Relaxed structures from a DFT study of these cases:
- an O vacancy with added F near the interface of SiO2 on GaN(1-100)
- an O vacancy near the interface of SiO2 on GaN(1-100)

They can include metastable forms and reference structures, such as a clean host or a free molecule. Learned potentials proposed many of the starting structures, and made any amorphous part.

A periodic cell (FGa80H4N80O70Si35, net moment 1 μB), relaxed in r2SCAN:
270
Lattice="12.7344 0 0 0 10.3688 0 -0.7418 0.9081 25.2844" pbc="T T T"
N 10.918 4.691 0.403
Ga 10.931 2.724 0.594
N 4.584 4.83 0.619
Ga 1.416 8.032 0.609
N 1.494 10.023 0.614
Ga 1.427 2.789 0.694
N 7.73 4.564 0.678
N 1.417 4.739 0.67
Ga 10.958 7.911 0.673
Ga 7.76 8.005 0.706
N 10.918 9.868 0.695
Ga 4.609 2.877 0.791
Ga 4.582 8.044 0.803
N 4.658 10.001 0.799
Ga 7.754 2.65 0.946
N 7.765 9.854 1.243
Ga 12.568 0.228 1.522
Ga 9.351 5.334 1.532
Ga 12.503 5.41 1.471
N 12.533 2.179 1.577
Ga 6.192 5.399 1.64
Ga 2.989 5.473 1.595
N 9.368 7.277 1.627
N 12.578 7.359 1.596
Ga 3.021 0.269 1.688
N 9.431 2.14 1.724
N 3.006 2.22 1.683
N 6.172 7.336 1.693
N 2.945 7.414 1.671
Ga 9.43 0.206 1.769
Ga 6.148 0.273 1.826
N 6.124 2.196 1.827
N 12.524 4.775 3.349
Ga 12.532 2.815 3.418
N 2.99 4.8 3.432
N 9.366 4.758 3.413
Ga 12.555 7.995 3.431
N 12.56 9.96 3.393
Ga 2.988 2.845 3.502
Ga 9.391 2.809 3.524
N 6.172 4.785 3.488
Ga 2.964 8.014 3.502
Ga 6.176 7.987 3.519
Ga 9.373 7.955 3.466
N 2.993 9.972 3.497
Ga 6.168 2.839 3.606
N 6.159 9.939 3.615
N 9.398 9.912 3.573
Ga 1.371 5.42 4.339
Ga 10.963 5.407 4.343
Ga 1.383 0.241 4.378
Ga 11.003 0.214 4.408
N 1.379 2.197 4.379
N 7.794 2.172 4.444
N 10.984 2.171 4.413
Ga 4.568 5.433 4.397
Ga 7.786 5.411 4.384
N 1.379 7.37 4.416
N 4.559 7.377 4.427
N 7.782 7.355 4.419
N 10.98 7.355 4.392
Ga 4.557 0.24 4.464
Ga 7.79 0.211 4.454
N 4.556 2.193 4.458
Ga 1.379 2.829 6.218
Ga 10.959 2.823 6.239
N 1.379 4.784 6.191
N 4.574 4.789 6.236
N 7.779 4.776 6.227
N 10.954 4.778 6.198
Ga 10.974 7.999 6.236
N 1.388 9.966 6.218
N 10.976 9.952 6.242
Ga 4.569 2.836 6.273
Ga 7.784 2.822 6.267
Ga 1.389 8.011 6.252
Ga 4.563 8.01 6.267
Ga 7.776 8.002 6.256
N 4.561 9.96 6.279
N 7.775 9.953 6.28
N 2.965 2.19 7.145
Ga -0.201 5.42 7.147
Ga 2.966 5.427 7.135
Ga 6.181 5.421 7.146
Ga 9.373 5.414 7.15
N -0.197 2.186 7.159
N 6.179 2.189 7.16
N 9.375 2.185 7.18
N -0.181 7.372 7.206
N 2.969 7.378 7.203
N 6.165 7.371 7.166
N 9.382 7.365 7.156
Ga -0.183 10.599 7.168
Ga 2.965 10.605 7.166
Ga 6.167 10.601 7.162
Ga 9.38 10.597 7.159
Ga -0.21 2.832 8.984
Ga 2.97 2.834 8.965
Ga 6.18 2.836 8.987
Ga 9.359 2.83 9.018
N -0.208 4.789 8.991
N 2.964 4.791 8.969
N 6.183 4.789 8.987
N 9.368 4.78 8.993
Ga 6.156 8.012 9.003
Ga 9.384 8.012 8.987
N -0.19 9.961 8.998
N 2.966 9.966 8.993
N 6.157 9.961 8.985
N 9.367 9.967 8.991
Ga -0.167 8.012 9.059
Ga 2.967 8.021 9.058
N 1.382 2.175 9.864
N 4.576 2.182 9.855
N 7.756 2.207 9.943
N 10.947 2.198 9.944
Ga 4.569 5.439 9.868
Ga 7.782 5.404 9.929
Ga 1.382 5.452 9.91
N 7.777 7.356 9.857
Ga 1.392 10.579 9.941
Ga 4.562 10.591 9.906
Ga 7.751 10.62 9.873
Ga 10.958 10.607 9.912
Ga 10.942 5.41 9.951
N 4.562 7.388 9.976
N 10.965 7.364 9.952
N 1.413 7.397 10.082
Ga 4.558 2.848 11.649
Ga 1.387 2.871 11.642
Ga 7.78 8.033 11.642
N 1.37 4.833 11.721
N 4.568 4.804 11.671
N 4.537 9.958 11.726
N 7.731 9.978 11.672
N 10.955 9.954 11.726
Ga 7.726 2.834 11.802
Ga 10.952 2.849 11.783
N 7.797 4.776 11.787
N 10.917 4.796 11.805
Ga 4.58 8.024 11.841
Ga 10.965 8.005 11.774
N 1.393 9.934 11.764
Ga 1.419 8.014 12.018
N 2.963 2.23 12.521
N 9.345 2.148 12.642
N -0.152 2.151 12.621
Ga 6.156 5.38 12.64
N 6.255 7.334 12.607
N 9.326 7.422 12.648
Ga 9.332 10.584 12.595
N 6.096 2.141 12.69
Ga 2.994 5.414 12.655
Ga 6.142 10.545 12.66
Ga -0.196 10.552 12.693
Ga 2.97 10.618 12.72
Ga -0.205 5.373 12.755
Ga 9.348 5.441 12.806
N -0.236 7.327 12.913
N 3.104 7.372 13.103
H 9.364 2.425 13.627
Si 2.92 2.865 14.166
O 6.004 4.411 14.17
O 2.916 4.453 14.161
O 6.096 9.538 14.185
O 9.163 9.775 14.192
H 2.888 10.291 14.197
Si 0.055 2.767 14.254
Si 5.781 2.836 14.294
O -0.171 4.35 14.26
Si 6.371 7.964 14.256
Si 9.217 8.179 14.256
O -0.235 9.629 14.271
Si 12.148 8.088 14.516
O 9.455 5.037 14.583
O 1.529 2.308 14.788
O 4.305 2.351 14.815
O 5.204 7.08 14.946
Si 3.627 7.491 14.884
O 7.829 7.597 14.891
O 10.605 7.751 14.941
O 11.666 1.942 15.071
O 6.753 2.139 15.342
O 3.685 8.933 15.669
O 2.822 6.476 15.845
O 0.163 7.42 15.771
Si 9.35 4.73 16.159
O 7.897 4.139 16.519
Si 11.378 2.334 16.609
O 10.387 3.575 16.606
Si 7.266 2.692 16.768
O 8.24 1.483 17.14
O 9.593 5.911 17.234
O 0.046 2.774 17.271
Si 3.88 9.199 17.273
O 10.785 1.081 17.435
Si 0.071 7.65 17.386
Si 2.752 6.461 17.479
O 0.363 9.233 17.577
O 2.775 10.332 17.626
O 6.184 2.918 17.923
O 1.218 6.654 17.954
O 3.612 7.748 17.962
O 5.267 9.671 17.987
O 3.374 5.134 18.148
Si 9.355 1.096 18.198
O 11.443 7.355 18.183
Si 1.422 10.05 18.472
Si 10.093 6.576 18.614
Si 0.41 2.569 18.831
O 9.053 10.025 18.782
O 0.836 1.039 19.076
O 8.896 7.524 19.141
O 1.566 3.581 19.205
O 9.359 2.24 19.345
O 4.057 2.797 19.28
Si 3.07 4.062 19.332
Si 5.656 2.613 19.409
Si 5.6 9.909 19.584
O 11.887 2.957 19.743
O 1.808 9.058 19.663
O 5.987 1.092 19.805
Si 8.53 8.928 19.828
O 10.437 5.631 19.912
O 6.919 9.056 20.032
Si 10.549 2.408 20.435
O 6.28 3.622 20.518
O 4.288 9.591 20.51
O 3.235 4.683 20.804
Si 2.884 8.811 20.82
O 3.244 7.256 20.879
O 10.874 0.931 20.975
O 8.164 5.387 21.118
O 5.498 5.989 21.239
O 9.387 9.116 21.208
Si 9.759 5.114 21.301
O 10.055 3.527 21.482
Si 6.668 4.877 21.455
Si 3.893 5.951 21.511
O 12.017 8.999 21.799
Si 10.672 9.926 21.8
O 2.03 9.177 22.135
F 7.156 1.823 22.212
O 10.358 5.79 22.684
Si 0.555 9.292 22.8
O 6.691 4.669 23.083
O 3.481 5.829 23.086
O 0.273 10.871 23.156
O 10.426 10.43 23.308
Si 6.869 1.488 23.724
O 2.626 0.889 23.843
O 5.412 11.103 23.785
O 8.275 6.572 23.937
Si 9.885 6.463 24.091
O 5.647 6.79 24.133
Si 6.905 5.804 24.222
O 0.549 8.418 24.157
O 8.149 10.965 24.173
Si 1.098 1.285 24.273
Si 9.724 1.005 24.373
O 10.043 2.577 24.381
O 0.786 2.848 24.374
Si 4.052 6.624 24.359
O 10.435 7.928 24.371
Si 4.043 1.301 24.477
O 4.071 2.898 24.529
O 3.504 8.111 24.511
H 6.976 8.735 24.488
O 6.884 2.749 24.656
H 0.706 5.981 24.987

A periodic cell (FGa80H4N80O70Si35, charge -1), relaxed in r2SCAN:
270
Lattice="12.7344 0 0 0 10.3688 0 -0.7418 0.9081 25.2844" pbc="T T T"
N 10.916 4.699 0.424
Ga 10.921 2.728 0.591
N 4.585 4.835 0.614
Ga 1.407 8.046 0.592
N 1.473 10.037 0.597
Ga 1.418 2.796 0.687
N 7.732 4.607 0.69
N 1.409 4.749 0.668
Ga 10.95 7.938 0.656
Ga 7.754 8.02 0.685
N 10.867 9.889 0.655
Ga 4.607 2.881 0.794
Ga 4.566 8.06 0.782
N 4.634 10.014 0.816
Ga 7.744 2.7 0.937
N 7.716 9.988 0.903
Ga 12.535 0.238 1.494
Ga 9.35 5.361 1.534
Ga 12.496 5.426 1.47
N 12.526 2.188 1.579
Ga 6.185 5.425 1.63
Ga 2.987 5.482 1.581
N 9.356 7.311 1.627
N 12.568 7.378 1.593
Ga 9.359 0.212 1.722
Ga 3.003 0.28 1.681
N 2.995 2.232 1.684
N 9.419 2.156 1.725
N 2.935 7.423 1.665
N 6.174 7.37 1.677
Ga 6.158 0.264 1.824
N 6.125 2.204 1.832
Ga 12.52 2.824 3.416
N 2.98 4.812 3.429
N 9.357 4.776 3.417
N 12.515 4.787 3.353
Ga 12.544 8.009 3.424
N 12.537 9.973 3.378
Ga 9.381 2.824 3.517
Ga 2.977 2.856 3.499
N 6.161 4.804 3.484
Ga 2.952 8.026 3.492
Ga 6.167 7.999 3.512
Ga 9.36 7.971 3.462
N 9.36 9.929 3.528
N 2.975 9.983 3.496
Ga 6.158 2.854 3.602
N 6.157 9.949 3.606
Ga 1.362 5.43 4.337
Ga 10.953 5.42 4.344
Ga 7.776 0.229 4.45
Ga 10.971 0.224 4.38
Ga 1.363 0.251 4.369
N 1.367 2.208 4.383
N 7.783 2.188 4.449
N 10.97 2.182 4.414
Ga 4.557 5.444 4.394
Ga 7.775 5.423 4.384
N 1.368 7.382 4.414
N 4.549 7.389 4.421
N 7.77 7.367 4.419
N 10.967 7.37 4.39
Ga 4.549 0.249 4.453
N 4.546 2.204 4.46
Ga 1.367 2.837 6.221
Ga 10.943 2.831 6.239
N 1.367 4.794 6.193
N 4.562 4.798 6.237
N 7.764 4.787 6.231
N 10.939 4.787 6.201
Ga 1.375 8.02 6.249
Ga 10.959 8.01 6.233
N 1.372 9.976 6.214
N 10.953 9.964 6.225
Ga 4.557 2.844 6.275
Ga 7.77 2.833 6.272
Ga 4.55 8.019 6.263
Ga 7.762 8.011 6.256
N 4.549 9.97 6.273
N 7.761 9.963 6.276
Ga 2.954 5.434 7.138
Ga 12.519 5.428 7.149
N 2.955 2.198 7.152
N 6.165 2.198 7.17
N 9.359 2.194 7.188
N 12.522 2.193 7.159
Ga 6.167 5.429 7.152
Ga 9.358 5.422 7.155
N -0.196 7.38 7.204
N 2.957 7.387 7.201
N 6.151 7.38 7.167
N 9.368 7.374 7.157
Ga -0.204 10.606 7.159
Ga 2.951 10.612 7.164
Ga 6.153 10.609 7.164
Ga 9.365 10.606 7.159
Ga -0.227 2.836 8.986
Ga 2.961 2.838 8.977
Ga 6.164 2.841 9.002
Ga 9.339 2.834 9.03
N -0.227 4.793 8.993
N 2.951 4.796 8.972
N 6.168 4.795 8.992
N 9.349 4.785 8.999
Ga 6.142 8.017 9.008
Ga 9.368 8.016 8.99
N -0.208 9.966 8.991
N 2.955 9.972 8.993
N 6.143 9.967 8.987
N 9.35 9.972 8.991
Ga -0.183 8.017 9.059
Ga 2.955 8.026 9.059
N 1.366 2.178 9.863
N 4.566 2.188 9.879
N 10.93 2.2 9.947
Ga 4.555 5.44 9.881
Ga 7.764 5.405 9.944
Ga 1.364 5.456 9.911
N 7.762 7.359 9.862
Ga 1.376 10.582 9.939
Ga 4.549 10.596 9.916
Ga 7.735 10.624 9.883
Ga 10.941 10.609 9.914
N 7.738 2.212 9.964
Ga 10.922 5.412 9.961
N 4.548 7.391 9.979
N 10.95 7.366 9.953
N 1.398 7.4 10.077
Ga 1.368 2.87 11.644
Ga 4.554 2.843 11.689
N 1.349 4.833 11.719
N 4.553 4.802 11.681
Ga 7.767 8.033 11.651
N 4.527 9.963 11.734
N 7.715 9.979 11.68
N 10.938 9.95 11.725
Ga 7.703 2.832 11.836
Ga 10.932 2.849 11.79
N 7.775 4.773 11.8
N 10.891 4.796 11.815
Ga 4.57 8.027 11.848
Ga 10.948 8 11.78
N 1.377 9.934 11.759
Ga 1.406 8.013 12.019
N 2.939 2.227 12.523
N -0.172 2.147 12.617
N 6.243 7.333 12.61
Ga 9.319 10.581 12.604
N 9.332 2.145 12.656
Ga 2.975 5.416 12.656
Ga 6.136 5.376 12.665
N 9.311 7.413 12.654
Ga -0.213 10.55 12.693
Ga 2.951 10.617 12.726
Ga 6.129 10.553 12.683
N 6.09 2.142 12.759
Ga -0.224 5.366 12.761
Ga 9.322 5.429 12.84
N -0.249 7.321 12.909
N 3.091 7.374 13.093
H 9.359 2.418 13.642
Si 2.878 2.865 14.17
O 5.967 4.417 14.192
O 2.857 4.452 14.153
O 6.09 9.533 14.194
O 9.158 9.766 14.195
H 2.864 10.274 14.198
Si 0.015 2.752 14.261
O -0.221 4.334 14.26
Si 6.361 7.96 14.263
Si 9.207 8.171 14.264
O -0.248 9.619 14.263
Si 5.751 2.845 14.386
Si 12.14 8.078 14.517
O 9.356 5.005 14.61
O 1.492 2.299 14.788
O 4.25 2.353 14.821
O 5.192 7.067 14.935
Si 3.617 7.492 14.884
O 7.818 7.593 14.896
O 10.597 7.735 14.938
O 11.641 1.894 15.057
O 6.626 2.187 15.522
O 3.692 8.927 15.665
O 2.803 6.47 15.817
O 0.166 7.41 15.758
Si 9.28 4.67 16.196
Si 11.322 2.263 16.603
O 10.316 3.486 16.554
O 7.833 4.136 16.626
Si 7.169 2.697 16.985
O 8.219 1.48 17.157
O 9.656 5.844 17.246
O -0.023 2.735 17.268
Si 3.918 9.165 17.28
O 10.742 1.001 17.416
Si 0.1 7.633 17.38
Si 2.758 6.423 17.458
O 0.424 9.209 17.564
O 2.833 10.312 17.642
O 1.224 6.611 17.934
O 3.602 7.714 17.942
O 5.33 9.558 17.968
O 3.397 5.101 18.084
Si 9.32 1.073 18.212
O 6.24 2.882 18.229
O 11.473 7.346 18.172
Si 1.473 10.031 18.474
Si 10.144 6.537 18.616
Si 0.425 2.553 18.814
O 9.032 10.017 18.843
O 0.86 1.02 19.049
O 1.581 3.584 19.109
O 8.96 7.497 19.123
O 4.073 2.751 19.151
O 9.414 2.245 19.326
Si 3.116 3.999 19.261
Si 5.688 9.813 19.57
O 6.21 0.934 19.727
O 1.84 9.038 19.671
Si 5.591 2.467 19.804
O 11.942 2.929 19.786
O 10.498 5.621 19.934
Si 8.559 8.868 19.853
O 6.949 8.878 20.049
Si 10.574 2.404 20.437
O 4.344 9.53 20.472
O 6.582 3.595 20.563
O 3.253 4.658 20.73
Si 2.942 8.778 20.807
O 3.281 7.219 20.887
O 10.86 0.924 20.999
O 8.233 5.495 21.215
O 5.534 5.92 21.25
O 9.441 9.06 21.228
F 4.871 2.147 21.3
Si 9.804 5.124 21.326
O 10.071 3.528 21.482
Si 6.756 4.862 21.49
Si 3.927 5.889 21.479
O 12.079 8.995 21.766
Si 10.716 9.899 21.798
O 2.092 9.161 22.13
O 10.419 5.772 22.726
Si 0.612 9.299 22.769
O 6.752 4.693 23.133
O 3.513 5.791 23.069
O 0.327 10.884 23.106
O 10.548 10.389 23.331
O 2.64 0.89 23.848
O 8.235 11.047 23.829
O 5.451 11.05 23.907
O 8.307 6.62 23.972
Si 9.913 6.468 24.103
O 5.655 6.82 24.143
O 0.576 8.441 24.141
Si 6.929 5.85 24.227
Si 9.771 1.026 24.285
Si 1.109 1.295 24.252
Si 4.058 6.614 24.333
O 10.128 2.59 24.368
O 0.799 2.858 24.368
O 10.485 7.921 24.388
Si 6.878 1.175 24.536
Si 4.052 1.309 24.471
O 4.096 2.901 24.542
O 3.49 8.093 24.507
H 7.072 8.731 24.464
O 6.97 2.748 24.66
H 0.695 5.992 24.984

A periodic cell (FGa80H4N80O70Si35, charge -1), relaxed in r2SCAN:
270
Lattice="12.7344 0 0 0 10.3688 0 -0.7418 0.9081 25.2844" pbc="T T T"
N 10.905 4.705 0.393
Ga 10.91 2.723 0.556
N 4.58 4.833 0.623
Ga 1.399 8.031 0.621
N 10.872 9.898 0.614
N 1.476 10.017 0.607
Ga 1.41 2.784 0.664
N 7.724 4.595 0.685
N 1.405 4.74 0.661
Ga 7.741 8.012 0.701
Ga 10.939 7.958 0.661
Ga 4.6 2.877 0.796
Ga 4.561 8.056 0.815
N 4.627 10.009 0.838
Ga 7.742 2.684 0.924
N 7.695 9.977 0.926
Ga 12.52 0.234 1.472
Ga 9.351 5.358 1.52
Ga 12.483 5.42 1.452
N 12.517 2.186 1.558
Ga 6.183 5.415 1.64
Ga 2.975 5.473 1.587
N 9.347 7.309 1.629
N 12.554 7.371 1.601
Ga 9.369 0.205 1.694
Ga 2.989 0.277 1.691
N 2.986 2.229 1.679
N 9.417 2.152 1.712
N 2.932 7.412 1.685
N 6.165 7.358 1.699
Ga 6.152 0.264 1.844
N 6.121 2.203 1.829
N 12.51 4.782 3.342
Ga 12.515 2.82 3.397
N 2.976 4.806 3.433
N 9.355 4.772 3.408
Ga 12.537 8.007 3.425
N 12.533 9.971 3.369
Ga 9.38 2.819 3.503
Ga 2.97 2.851 3.495
N 6.159 4.798 3.49
Ga 2.947 8.021 3.506
Ga 6.164 7.995 3.527
Ga 9.356 7.97 3.46
N 9.361 9.928 3.514
N 2.971 9.979 3.504
Ga 6.157 2.85 3.6
N 6.151 9.945 3.62
Ga 1.354 5.426 4.331
Ga 10.951 5.417 4.335
Ga 1.353 0.248 4.365
Ga 7.781 0.225 4.444
Ga 10.969 0.222 4.37
N 1.359 2.204 4.375
N 7.784 2.185 4.443
N 10.968 2.18 4.405
Ga 4.553 5.44 4.394
Ga 7.778 5.42 4.38
N 1.36 7.378 4.418
N 4.545 7.385 4.432
N 7.77 7.364 4.424
N 10.961 7.367 4.391
Ga 4.543 0.246 4.459
N 4.542 2.201 4.456
Ga 1.364 2.836 6.212
Ga 10.946 2.83 6.228
N 1.365 4.792 6.189
N 4.561 4.795 6.237
N 7.767 4.785 6.228
N 10.941 4.786 6.194
Ga 1.373 8.018 6.25
Ga 10.959 8.009 6.23
N 1.369 9.974 6.213
N 10.955 9.963 6.22
Ga 4.555 2.842 6.27
Ga 7.773 2.831 6.264
Ga 4.548 8.018 6.268
Ga 7.763 8.01 6.257
N 4.547 9.968 6.278
N 7.764 9.962 6.273
N 2.951 2.197 7.146
Ga 2.952 5.433 7.134
Ga 6.169 5.428 7.145
Ga 9.362 5.421 7.148
Ga 12.52 5.427 7.144
N 6.167 2.197 7.161
N 9.363 2.193 7.181
N 12.522 2.193 7.157
N -0.197 7.379 7.206
N 2.954 7.386 7.204
N 6.152 7.379 7.168
N 9.37 7.373 7.158
Ga -0.205 10.606 7.156
Ga 2.948 10.611 7.162
Ga 6.155 10.608 7.158
Ga 9.368 10.606 7.154
Ga -0.223 2.837 8.984
Ga 2.958 2.839 8.969
Ga 6.168 2.842 8.989
Ga 9.348 2.836 9.021
N -0.22 4.794 8.99
N 2.953 4.796 8.969
N 6.172 4.795 8.986
N 9.357 4.786 8.993
Ga 6.143 8.018 9.006
Ga 9.373 8.018 8.987
N -0.204 9.968 8.991
N 2.954 9.972 8.992
N 6.146 9.968 8.983
N 9.355 9.973 8.988
Ga -0.18 8.018 9.058
Ga 2.954 8.027 9.059
N 1.369 2.181 9.868
N 4.566 2.187 9.862
N 7.745 2.212 9.948
N 10.937 2.204 9.949
Ga 4.558 5.443 9.87
Ga 7.771 5.408 9.93
Ga 1.37 5.457 9.911
N 7.765 7.361 9.858
Ga 1.379 10.584 9.941
Ga 4.55 10.595 9.908
Ga 7.739 10.626 9.874
Ga 10.946 10.612 9.911
Ga 10.931 5.414 9.953
N 4.549 7.393 9.98
N 10.953 7.369 9.952
N 1.4 7.402 10.082
Ga 7.77 8.036 11.645
Ga 4.553 2.848 11.663
Ga 1.375 2.872 11.651
N 1.36 4.835 11.721
N 4.56 4.805 11.671
N 4.529 9.962 11.728
N 7.72 9.982 11.672
N 10.945 9.958 11.724
Ga 7.716 2.836 11.812
Ga 10.945 2.853 11.793
N 7.786 4.778 11.786
N 10.908 4.8 11.805
Ga 10.955 8.008 11.775
N 1.383 9.939 11.764
Ga 4.568 8.027 11.851
Ga 1.41 8.018 12.024
N 2.954 2.229 12.525
N -0.163 2.156 12.637
N 9.338 2.151 12.649
Ga 6.147 5.381 12.644
N 6.245 7.335 12.607
N 9.316 7.422 12.646
Ga 9.323 10.586 12.598
N 6.093 2.142 12.711
Ga 2.984 5.42 12.653
Ga 6.133 10.548 12.668
Ga -0.207 10.561 12.695
Ga 2.96 10.618 12.728
Ga -0.214 5.374 12.76
Ga 9.338 5.44 12.812
N -0.246 7.329 12.907
N 3.093 7.371 13.112
H 9.357 2.426 13.635
Si 2.913 2.87 14.171
O 5.997 4.415 14.172
O 2.912 4.457 14.154
O 6.083 9.532 14.187
O 9.151 9.771 14.188
H 2.891 10.273 14.203
Si 0.046 2.769 14.281
Si 5.777 2.841 14.323
O -0.177 4.353 14.264
Si 6.361 7.96 14.259
Si 9.21 8.176 14.258
O -0.247 9.631 14.262
Si 12.144 8.09 14.513
O 9.434 5.021 14.577
O 1.529 2.316 14.798
O 4.294 2.354 14.818
O 5.199 7.064 14.941
Si 3.62 7.471 14.913
O 7.82 7.594 14.887
O 10.601 7.748 14.931
O 11.692 1.929 15.11
O 6.72 2.161 15.402
O 3.689 8.905 15.705
O 0.176 7.429 15.754
O 2.825 6.439 15.862
Si 9.352 4.713 16.163
O 7.889 4.152 16.538
O 10.376 3.544 16.572
Si 11.373 2.304 16.66
Si 7.271 2.702 16.828
O 8.241 1.487 17.157
O 9.632 5.91 17.203
Si 3.905 9.145 17.32
O 10.751 1.028 17.414
O 0.008 2.749 17.369
Si 0.079 7.669 17.374
Si 2.73 6.411 17.501
O 0.432 9.235 17.557
O 2.834 10.299 17.687
O 1.192 6.637 17.945
O 6.221 2.939 18.015
O 3.615 7.684 17.978
O 5.307 9.583 18.024
O 11.423 7.43 18.127
Si 9.354 1.117 18.244
O 3.308 5.067 18.174
Si 1.458 10.035 18.509
Si 10.091 6.621 18.579
O 8.994 10.058 18.832
Si 0.318 2.518 18.961
O 0.885 1.01 19.113
O 8.858 7.548 19.051
O 9.385 2.286 19.33
O 4.073 2.773 19.326
O 1.521 3.52 19.3
Si 3.025 3.995 19.376
Si 5.671 2.571 19.483
Si 5.626 9.852 19.625
O 1.821 9.006 19.684
O 5.992 1.038 19.835
Si 8.544 8.912 19.85
O 11.797 2.821 19.851
O 10.462 5.74 19.895
O 6.932 9.006 20.105
O 4.299 9.548 20.534
Si 10.39 2.24 20.655
O 6.317 3.482 20.668
O 3.232 4.633 20.839
O 3.307 7.197 20.849
Si 2.908 8.746 20.828
O 11.109 11.086 20.779
O 8.208 5.324 21.113
O 9.459 8.999 21.198
Si 9.839 5.149 21.281
O 5.534 5.891 21.25
O 10.295 3.658 21.513
Si 6.731 4.806 21.5
Si 3.928 5.894 21.513
F 9.142 1.657 21.674
Si 10.759 9.847 21.735
O 12.071 8.854 21.835
O 2.077 9.068 22.169
O 10.369 5.908 22.663
Si 0.592 9.204 22.812
O 6.747 4.67 23.135
O 3.492 5.823 23.09
O 0.337 10.795 23.135
O 10.563 10.403 23.255
O 2.647 0.871 23.846
O 8.211 10.94 23.892
O 5.434 11.049 23.901
O 8.276 6.63 23.96
Si 9.888 6.51 24.075
O 5.644 6.801 24.131
Si 9.753 1.02 24.196
Si 6.919 5.84 24.227
O 0.589 8.359 24.195
Si 1.106 1.25 24.253
O 10.085 2.588 24.341
O 0.794 2.815 24.36
Si 4.052 6.628 24.358
O 10.451 7.957 24.396
Si 4.042 1.29 24.504
O 4.087 2.887 24.544
O 3.505 8.111 24.529
H 7 8.708 24.484
Si 6.872 1.139 24.552
O 6.969 2.715 24.651
H 0.695 6.002 24.983
